| Formula | Case | Method | Remark | Result |
|---|---|---|---|---|
| clean TiN(100) | reaction Mo(CO)6 → Mo(CO)5* + CO* at a full inhibitor layer of CF3COOH (bound by CF3COOH → C2O2F3* + ½ H2; 5.6 per nm²), 1.78 nm² supercell, gas pressure 10 Pa | transition-state theory on r2SCAN+rVV10 | not checked against measurements; a surface atom is drawn up, over an unknown barrier; from a constrained structure, not a true saddle; the final products' energy is unknown; with estimated vibrations | log10 of the net rate per site in s⁻¹, ignoring competing reactions (150 °C) -53.0; log10 of the net rate per site in s⁻¹, ignoring competing reactions (250 °C) -43.2; log10 of the net rate per site in s⁻¹, ignoring competing reactions (350 °C) -36.6 |
| bare W(110) | reaction MoOF4 → MoF4* + O* at a full inhibitor layer of aniline (bound by aniline → C6H6N* + ½ H2; 2.7 per nm²), less one molecule per cell,, 1.48 nm² cell, gas at 10 Pa | transition-state theory on optB88-vdW//r2SCAN+rVV10 | not checked against measurements; from a constrained structure, not a true saddle; the product can fall back, so it assumes a further step that takes 1 s; with estimated vibrations | log10 of the net rate per site in s⁻¹, ignoring competing reactions (250 °C) 3.3; log10 of the net rate per site in s⁻¹, ignoring competing reactions (400 °C) 2.8; log10 of the net rate per site in s⁻¹, ignoring competing reactions (550 °C) 2.4 |
| clean Cu(110) surface | reaction MoCl5 → MoCl4* + Cl* at a full inhibitor layer of butanethiol (bound by BuSH → C4H9S* + ½ H2; 5.6 per nm²), less one molecule per cell,, 1.08 nm² supercell, gas pressure 10 Pa | transition-state theory on r2SCAN+rVV10 | not checked against measurements; from a constrained structure, not a true saddle; the adsorbed precursor is ionized, so this holds only at about one per cell; the inhibitors move aside, over an unknown barrier; the top may be a constrained point on the way into the layer; with estimated vibrations | log10 of the net rate per site in s⁻¹, ignoring competing reactions (250 °C) 4.1; log10 of the net rate per site in s⁻¹, ignoring competing reactions (400 °C) 4.1; log10 of the net rate per site in s⁻¹, ignoring competing reactions (550 °C) 4.0 |
| hydroxylated m-HfO₂(-111) (2.3 terminal OH/nm², 2.3 bridging OH/nm²) | reaction [C6H6N]* + HfCl4 → Cl* + [C6H6N]HfCl3 at a full inhibitor layer of aniline (bound by aniline + OH* → C6H6N* + H2O; 4.6 per nm²), less one molecule per cell,, 1.31 nm² supercell, gas pressure 10 Pa | transition-state theory on rev-vdW-DF2//r2SCAN+rVV10 | not checked against measurements; from a constrained structure, not a true saddle; the top may be a constrained point on the way into the layer; with estimated vibrations | log10 of the net rate per site in s⁻¹, ignoring competing reactions (150 °C) -3.6; log10 of the net rate per site in s⁻¹, ignoring competing reactions (250 °C) -3.2; log10 of the net rate per site in s⁻¹, ignoring competing reactions (350 °C) -2.9 |
| clean CoSi₂(111) terminated by a Si-Co-Si trilayer | reaction MoCl5 → MoCl4* + Cl* at a full inhibitor layer of aniline (bound by aniline → C6H6N* + H*; 3.6 per nm²), 1.10 nm² supercell, gas pressure 10 Pa | transition-state theory on optB88-vdW//r2SCAN+rVV10 | not checked against measurements; an unconfirmed saddle; the adsorbed precursor is ionized, so this holds only at about one per cell; the product can fall back, so it assumes a further step that takes 1 s; with estimated vibrations | log10 of the net rate per site in s⁻¹, ignoring competing reactions (250 °C) 0.5; log10 of the net rate per site in s⁻¹, ignoring competing reactions (400 °C) -2.8; log10 of the net rate per site in s⁻¹, ignoring competing reactions (550 °C) -4.9 |
| clean Mo(110) surface | reaction C8H17S* → C8H17* + S* at a full inhibitor layer of 1-octanethiol (bound by OctSH → C8H17S* + ½ H2; 5.9 per nm²), lateral cell area: 1.54 nm² | transition-state theory on r2SCAN+rVV10 | this method missed its lab check on layers' densities and losses; the product can fall back, so it assumes a further step that takes 1 s; the products may lie far above their lowest places; with estimated vibrations | log10 of the net rate per site in s⁻¹, ignoring competing reactions (150 °C) -2.1; log10 of the net rate per site in s⁻¹, ignoring competing reactions (250 °C) -1.7; log10 of the net rate per site in s⁻¹, ignoring competing reactions (350 °C) -1.4; log10 of the net rate per site in s⁻¹, ignoring competing reactions (450 °C) -1.3 |
| a-SiO₂ (4.1 OH/nm²) | reaction O-H* + Ru(EtCp)2 → O-Ru(EtCp)* + EtCpH (Ru(EtCp)2 = bis(ethylcyclopentadienyl)ruthenium) at a full inhibitor layer of phenylphosphonic acid (bound by PhPO3H2 + OH* → PC6H6O3* + H2O; 3.4 per nm²), less one molecule per cell,, 1.45 nm² supercell, gas pressure 10 Pa | transition-state theory on optB88-vdW//r2SCAN+rVV10 | not checked against measurements; from a constrained structure, not a true saddle; one patch of a glass that a learned potential made; the separated products may be too high; the slab has a lower form; with estimated vibrations | log10 of the net rate per site in s⁻¹, ignoring competing reactions (150 °C) -18.9; log10 of the net rate per site in s⁻¹, ignoring competing reactions (250 °C) -15.5; log10 of the net rate per site in s⁻¹, ignoring competing reactions (350 °C) -13.5 |
| amorphous TiO2 with 4.1 OH per nm², carrying the product of O-H* + RuCp2 → O-Ru(C5H5)* + CpH | reaction Ru(C5H5)* + H2 → RuH* + CpH, 1.46 nm² cell, gas at 10 Pa | transition-state theory on HSE06-D3(BJ)//r2SCAN+rVV10 | not checked against measurements; a higher saddle may lie on the way; a structure isn't fully relaxed; includes a rearrangement of the surface; one patch of a glass that a learned potential made; the adsorbed and transition states count from slightly different forms of the surface; the reference surface relaxed to a lower form; with estimated vibrations | log10 of the net rate per site in s⁻¹, ignoring competing reactions (150 °C) -30.3; log10 of the net rate per site in s⁻¹, ignoring competing reactions (250 °C) -23.2; log10 of the net rate per site in s⁻¹, ignoring competing reactions (350 °C) -18.4; log10 of the net rate per site in s⁻¹, ignoring competing reactions (450 °C) -15.0 |
| clean Ru(0001) surface | reaction HfCp(NMe2)3 → Hf(C5H5)(NMe2)2* + NMe2* (HfCp(NMe2)3 = (cyclopentadienyl)tris(dimethylamido)hafnium) at a full inhibitor layer of (dimethylamino)dimethyl(octyl)silane (bound by SiMe2(nOct)(NMe2) → SiC12H28N* + ½ H2; 1.9 per nm²), less one molecule per cell,, 1.57 nm² supercell, gas pressure 10 Pa | transition-state theory on r2SCAN+rVV10 | not checked against measurements; the inhibitors move aside, over an unknown barrier; the product can fall back, so it assumes a further step that takes 1 s; the reference layer relaxed to a lower form; with estimated vibrations | log10 of the net rate per site in s⁻¹, ignoring competing reactions (150 °C) -18.3; log10 of the net rate per site in s⁻¹, ignoring competing reactions (250 °C) -18.0; log10 of the net rate per site in s⁻¹, ignoring competing reactions (350 °C) -18.4 |
| Cu₂O(100) with 5.6 bridging OH/nm² (model of native copper oxide) | reaction O-H* + MoO2(acac)2 → O-MoO(OH)(acac)2* (MoO2(acac)2 = bis(acetylacetonato)dioxomolybdenum), 1.43 nm² supercell, gas pressure 10 Pa | transition-state theory on r2SCAN+rVV10 | this method missed its lab check on sticking probabilities; a higher saddle may lie on the way; an unconfirmed saddle; crowded by its periodic images; from a constrained structure, not a true saddle; the product can fall back, so it assumes a further step that takes 1 s; with estimated vibrations | log10 of the net rate per site in s⁻¹, ignoring competing reactions (150 °C) -1.8; log10 of the net rate per site in s⁻¹, ignoring competing reactions (250 °C) -2.5; log10 of the net rate per site in s⁻¹, ignoring competing reactions (350 °C) -4.7; log10 of the net rate per site in s⁻¹, ignoring competing reactions (450 °C) -6.4 |
| clean NiSi(010) facet (space group No. 62 in the Pnma setting, shortest lattice vector b) | reaction Hf(NMe2)4 → Hf(NMe2)3* + NMe2* (Hf(NMe2)4 = tetrakis(dimethylamido)hafnium) at a full inhibitor layer of butanethiol (bound by BuSH → C4H9S* + H*; 4.4 per nm²), less one molecule per cell,, 1.13 nm² supercell, gas pressure 10 Pa | transition-state theory on rev-vdW-DF2//r2SCAN+rVV10 | not checked against measurements; crowded by its periodic images; from a constrained structure, not a true saddle; the final products' energy is unknown; the reference layer relaxed to a lower form; the slab has a lower form; with estimated vibrations | log10 of the net rate per site in s⁻¹, ignoring competing reactions (150 °C) -45.9; log10 of the net rate per site in s⁻¹, ignoring competing reactions (250 °C) -38.5; log10 of the net rate per site in s⁻¹, ignoring competing reactions (350 °C) -33.4 |
| clean Pt(111) surface | reaction [C4H10O3P]* + Ru(tmm)(CO)3 → [C4H10O3P]Ru(tmm)(CO)2* + CO (Ru(tmm)(CO)3 = tricarbonyl(trimethylenemethane)ruthenium) at a full inhibitor layer of butylphosphonic acid (bound by BuPO3H2 → PC4H10O3* + ½ H2; 4.8 per nm²), less one molecule per cell,, 1.67 nm² supercell, gas pressure 10 Pa | transition-state theory on optB88-vdW//r2SCAN+rVV10 | not checked against measurements; from a constrained structure, not a true saddle; the reference layer relaxed to a lower form; with estimated vibrations | log10 of the net rate per site in s⁻¹, ignoring competing reactions (150 °C) -13.5; log10 of the net rate per site in s⁻¹, ignoring competing reactions (250 °C) -11.3; log10 of the net rate per site in s⁻¹, ignoring competing reactions (350 °C) -9.8 |